Simulation summary

Crystal & Space group & System & Functional & Result \\
\hline
Ca-Rh-In compound Ca$_{2}$Rh$_{3}$In & No. 194 & (10$\bar{1}$0) surface plane & r2SCAN & surface energy γ 1.32 J m⁻² \\
rubidium strontium bismuth oxide (RbSrBiO$_{3}$) & No. 198 & - & r2SCAN & ρ 5.31 g/cc; E$_{compound}$ − E$_{competing}$ phases 115 meV/atom; atomisation energy per atom 4.10 eV per atom \\
palladium technetium oxide (PdTc$_{2}$O$_{8}$) & No. 81 & - & HSE06 & calculated band gap 2.71 eV \\
tungsten rhenium ruthenium boride (WRe$_{3}$Ru$_{2}$B$_{9}$) & No. 186 & - & r²SCAN, with independent particles & Im(ñ) of the film at 248 nm 2.21; optical constant n of the film at a wavelength of 248 nm 2.91 \\
Li$_{2}$Ga$_{3}$AlAs$_{2}$Te$_{4}$ & No. 8 & - & r²SCAN+rVV10 & cell volume per atom 26.8 A^3/atom \\
lithium yttrium iron hydride (LiYFeH$_{6}$) & No. 216 & - & HSE06 & calculated minimum direct band gap 4.03 eV \\
Sr4Be6AlSi & P-6m2 & - & r²SCAN+rVV10 & formation energy per atom 0.18 eV per atom \\
trifluorosulfonium tetrafluoroborate & No. 198 & - & rev-vdW-DF2 & E$_{compound}$ − E$_{competing}$ phases 25 meV/atom \\